Simulation summary

Compound; Space group; Case; Functional; Energy relative to the unstrained cell [meV/atom]; Uniaxial stress, positive in tension [GPa]
MoPt2Au2; P-3m1, No. 164; uniaxially strained by +1% along [1-100]; MACE-MPA-0 (machine-learned potential); 0.761; 1.472